First-principles data

Bi2Ba5P (P-1), Sb_Bi defect, 1 in 8 | hybrid DFT (HSE06) | density of electronic states g(E) within roughly 0.4 eV on either side of the Fermi level: 0.501 states/eV per atom
TaCuAl6 (P4/mmm), neutral Cu vacancy, 32-atom cell | r2SCAN-L | density of electronic states g(E) within roughly 0.4 eV on either side of the Fermi level: 0.505 states/eV per atom
PbCuNb6 (Pm-3) | DFT-PBEsol | cell volume per atom: 17.4 Å³ per atom
ScPt2In (Fm-3m), (110) surface, 11.5 Å film | vdW-DF3-opt1 | E_vac − E_F: 4.36 eV